Within r²SCAN+rVV10, a two-layer NiTeSe slab (remark: this method failed a lab check: work of separation) is found to have a separation work of 0.638 J m-2.